Calculated properties

With r²SCAN+rVV10, we obtain for HgScBr₃ (P-3, #147) a net magnetic moment of 0.00 μB/atom.

Calculations on TlFeS₂ (C2/m, #12) with r²SCAN yield a net magnetic moment of 0.00 μB/atom.

With r²SCAN, we obtain for inverse spinel magnesium orthostannate (Imma, #74) a net magnetic moment of 0.00 μB/atom.

With r²SCAN+U+rVV10, we obtain for MgFeOCl₃ (P2₁/m, #11) a net magnetic moment of 0.00 μB/atom.